DFT results

DFT-r2SCAN run on WMo2Si6(001) slab (space group C222, No. 21), slab thickness = 13.2 Å finished: mean nearest-neighbour (NN) spacing = 2.505 Å, slab thickness between the outermost nuclei = 11.06 Å, shortest interatomic contact = 2.430 Å
DFT-PBEsol run on ThCu2Ge2, (100) film, about 8 Å thick (on the ordered crystal's own axes), with Ag for the outermost Cu finished: mean nearest-neighbour (NN) spacing = 2.585 Å, distance between the outermost atomic planes = 7.084 Å, nearest-neighbour separation between a substitutional atom and the host film = 2.514 Å
DFT-PBEsol run on TiSi2, (001) film, approximately 11 Å thick, with Hf on the outermost Ti sites finished: mean nearest-neighbour (NN) spacing = 2.551 Å, distance between the outermost atomic planes = 8.838 Å, nearest-neighbour separation between a substitutional atom and the host film = 2.681 Å
DFT-PBE run on rhombohedral In2O3(10-11) slab, slab thickness = 6.9 Å finished: mean nearest-neighbour (NN) spacing = 2.128 Å, slab thickness between the outermost nuclei = 4.761 Å, shortest interatomic contact = 2.080 Å
DFT-PBEsol run on MgBi(11-20) slab (space group P-6m2, No. 187), slab thickness = 3.6 Å finished: mean nearest-neighbour (NN) spacing = 2.913 Å, slab thickness between the outermost nuclei = 1.361 Å, shortest interatomic contact = 2.913 Å
DFT-PBE run on RhNiAl2(110) slab (space group P4/mmm, No. 123), slab thickness = 6.3 Å finished: mean nearest-neighbour (NN) spacing = 2.504 Å, slab thickness between the outermost nuclei = 4.343 Å, shortest interatomic contact = 2.426 Å
DFT-PBE run on MoPt2-type VPt2(001) slab (space group Immm, No. 71), slab thickness = 16.8 Å finished: mean nearest-neighbour (NN) spacing = 2.699 Å, slab thickness between the outermost nuclei = 15.28 Å, shortest interatomic contact = 2.693 Å
DFT-PBE run on FeNiSi2(100) slab (space group P21, No. 4), slab thickness = 8.9 Å (remark: doubtful) finished: mean nearest-neighbour (NN) spacing = 2.318 Å, slab thickness between the outermost nuclei = 7.278 Å, shortest interatomic contact = 2.285 Å
DFT-r2SCAN run on Ga2AlSb3 (space group Imm2), (100) surface, 8.7 Å film finished: mean nearest-neighbour (NN) spacing = 2.649 Å, slab thickness between the outermost nuclei = 7.144 Å, shortest interatomic contact = 2.631 Å
DFT-PBE run on orthorhombic Ag3Sn(100) slab, slab thickness = 7.3 Å finished: mean nearest-neighbour (NN) spacing = 2.978 Å, slab thickness between the outermost nuclei = 5.115 Å, shortest interatomic contact = 2.916 Å
DFT-PBEsol run on RhPt(110) slab (space group P4/mmm, No. 123), slab thickness = 9.6 Å finished: mean nearest-neighbour (NN) spacing = 2.683 Å, slab thickness between the outermost nuclei = 7.618 Å, shortest interatomic contact = 2.667 Å
DFT-PBEsol run on WMoN2 (space group Pmm2), (110) surface, 9.1 Å film finished: mean nearest-neighbour (NN) spacing = 2.092 Å, slab thickness between the outermost nuclei = 7.851 Å, shortest interatomic contact = 2.033 Å